{"compound": "Ir₂InSi", "space_group": "No. 10", "method": "r2SCAN", "electric field gradient V_zz at Ir [×10²¹ V/m²]": 6.31, "asymmetry parameter η of the Ir EFG tensor": 0.50, "absolute value of eQV_zz/h at the iridium nucleus [MHz]": 125, "highest NQR transition frequency for Ir [MHz]": 64.8}
{"compound": "Ti3Fe", "space_group": "Cmcm", "method": "r2SCAN + spin-orbit coupling", "orbital moment μ_L of Fe for b-axis magnetisation [μ_B]": 0.025, "m_L(Fe) with spins along the c direction [μ_B]": 0.026}
{"compound": "thortveitite-type Sc2Ge2O7", "space_group": "C2/m", "system": "Fe on Sc's site", "method": "r2SCAN with HSE06 band edges", "remark": "further charges may be stable; The perfect crystal gains by a distortion that a defect or a carrier set off in another calculation, so it is probably unstable at 0 K, and these numbers are for the undistorted form", "E_c − ε(1−/3−) [eV]": 0.07}
{"compound": "GdWO₄Cl", "space_group": "No. 12", "method": "r2SCAN", "one-dimensional rms displacement of Gd atoms at 298 K [angstrom]": 0.086, "one-dimensional rms displacement of W atoms at 298 K [angstrom]": 0.086, "one-dimensional rms displacement of O atoms at 298 K [angstrom]": 0.125, "one-dimensional rms displacement of Cl atoms at 298 K [angstrom]": 0.143}
{"compound": "ScZr₂Au", "space_group": "No. 99", "system": "197Au Mössbauer spectrum", "method": "r2SCAN", "Au quadrupole splitting [mm/s]": -1.68, "electric field gradient V_zz at Au [×10²¹ V/m²]": -15.8, "asymmetry parameter η of the Au EFG tensor": 0.00}
{"compound": "Ni₄PtAl", "space_group": "No. 12", "method": "r2SCAN", "electric field gradient V_zz at Pt [×10²¹ V/m²]": -8.99, "asymmetry parameter η of the Pt EFG tensor": 0.38}
{"compound": "Ag3HgVO4", "space_group": "P1", "method": "r2SCAN+U", "electric field gradient V_zz at Hg [×10²¹ V/m²]": -18.4, "asymmetry parameter η of the Hg EFG tensor": 0.21, "absolute value of eQV_zz/h at the mercury nucleus [MHz]": 172, "highest NQR transition frequency for Hg [MHz]": 86.6}
{"compound": "Cu₂ZnSiSe₂S₂", "space_group": "No. 5", "method": "r2SCAN", "rms vibrational amplitude of Si in the a direction at 298 K [angstrom]": 0.083, "rms vibrational amplitude of Si in the b direction at 298 K [angstrom]": 0.084, "rms thermal displacement of Si atoms parallel to c at 298 K [angstrom]": 0.084, "rms vibrational amplitude of Se in the a direction at 298 K [angstrom]": 0.092, "rms vibrational amplitude of Se in the b direction at 298 K [angstrom]": 0.091, "rms thermal displacement of Se atoms parallel to c at 298 K [angstrom]": 0.091}
{"compound": "MnNi₂PdPt", "space_group": "No. 11", "method": "r2SCAN", "asymmetry parameter η of the Pd EFG tensor": 0.56}
{"compound": "Ti₆Co₇Ga₁₆", "space_group": "No. 139", "method": "r2SCAN", "G-modulus [GPa]": 69.0, "elastic modulus [GPa]": 177, "Poisson coefficient": 0.28, "bulk modulus B [GPa]": 135, "A^U": 1.1}
{"compound": "Y₂Rh₃Au", "space_group": "No. 166", "system": "197Au Mössbauer spectrum", "method": "r2SCAN", "Au quadrupole splitting [mm/s]": -2.64, "electric field gradient V_zz at Au [×10²¹ V/m²]": -24.9, "asymmetry parameter η of the Au EFG tensor": 0.00}
{"compound": "SrAgScTe₃", "space_group": "No. 11", "method": "HSE06 + spin-orbit coupling", "Seebeck coefficient S of the undoped material in its most conductive direction at 600 K [μV/K]": 19}
{"compound": "amorphous Fe52B32Co16", "method": "r2SCAN", "remark": "a learned potential made the glass; the density missed its lab check", "mean coordination by solid-angle shells": 11.875, "mean bond length by solid-angle shells [Å]": 2.379}
{"compound": "TiAs₂O₇", "space_group": "No. 15", "system": "H interstitial", "method": "DD-RSH-CAM", "E_c − ε(1+/0) [eV]": 1.85}
{"compound": "Sc₂Ni₃PtGa₂", "space_group": "No. 156", "method": "r2SCAN", "electric field gradient V_zz at Pt [×10²¹ V/m²]": -15.0, "asymmetry parameter η of the Pt EFG tensor": 0.00}
{"compound": "rhombohedral AgBiSe2", "space_group": "R-3m", "system": "Se vacancy", "method": "HSE06", "remark": "further charges may be stable", "ε(2+/0) − E_v [eV]": 0.38, "E_c − ε(2+/0) [eV]": 0.34}
{"compound": "Fe₃CoRh₂", "space_group": "No. 65", "method": "r2SCAN + spin-orbit coupling", "magnetocrystalline anisotropy coefficient [MJ/m³]": 0.0058, "MCA energy [meV per magnetic atom]": 0.0007}
{"compound": "SrIr₃Si₇", "space_group": "No. 167", "system": "193Ir Mössbauer spectrum", "method": "r2SCAN", "Ir quadrupole splitting [mm/s]": 1.03, "electric field gradient V_zz at Ir [×10²¹ V/m²]": 5.96, "asymmetry parameter η of the Ir EFG tensor": 0.88}
{"compound": "BaEu₂NiO₅", "space_group": "No. 71", "method": "r2SCAN+U", "electric field gradient V_zz at Ba [×10²¹ V/m²]": 10.0, "asymmetry parameter η of the Ba EFG tensor": 0.82, "absolute value of eQV_zz/h at the barium nucleus [MHz]": 57.3, "highest NQR transition frequency for Ba [MHz]": 31.7, "electric field gradient V_zz at Ni [×10²¹ V/m²]": -7.23, "asymmetry parameter η of the Ni EFG tensor": 0.12}
{"compound": "Sr₄Ta₂O₉", "space_group": "No. 176", "system": "substitutional W impurity at the Ta site", "method": "HSE06", "ε(1−/2−) − E_v [eV]": 5.31, "E_c − ε(1−/2−) [eV]": 0.58}
{"compound": "Ca₄Ta₂O₉", "space_group": "No. 14", "system": "substitutional W impurity at the Ta site, at (0.33, 0.51, 0.16), Wyckoff 4e, for the growth condition that minimizes the defect's E_f", "method": "r2SCAN with HSE06 band edges", "remark": "further charges may be stable", "ΔE_f(q = +1) with the Fermi energy at the VBM [eV]": -3.46, "ΔE_f(q = 0) with the Fermi energy at the VBM [eV]": 0.78, "ΔE_f(q = -1) with the Fermi energy at the VBM [eV]": 5.51, "ΔE_f(q = -2) with the Fermi energy at the VBM [eV]": 10.59, "ΔE_f(q = -3) with the Fermi energy at the VBM [eV]": 16.96}
{"compound": "FeScF₆", "space_group": "No. 148", "method": "r2SCAN + spin-orbit coupling", "m_L(Fe) with spins along the c direction [μ_B]": 0.010, "orbital magnetic moment of iron with spins along the a axis [μ_B]": 0.011}
{"compound": "BaIrSi2", "space_group": "R-3m", "system": "193Ir Mössbauer spectrum", "method": "r2SCAN", "Ir quadrupole splitting [mm/s]": 3.85, "electric field gradient V_zz at Ir [×10²¹ V/m²]": 25.0, "asymmetry parameter η of the Ir EFG tensor": 0.00}
{"compound": "Cd₂AuGaTe₄", "space_group": "No. 121", "method": "r2SCAN+rVV10", "electric field gradient V_zz at Au [×10²¹ V/m²]": 5.81, "asymmetry parameter η of the Au EFG tensor": 0.00, "absolute value of eQV_zz/h at the gold nucleus [MHz]": 76.8, "highest NQR transition frequency for Au [MHz]": 38.4}